DFT results

Formula, Symmetry, Case, Functional, Computed widest gap near the Fermi level [eV], Computed gap between filled and empty levels [eV]
Li4OsH6, R-3c, "Ru substituting for Os, on 1 of 4 sublattice sites", AM05, 2.556, 2.556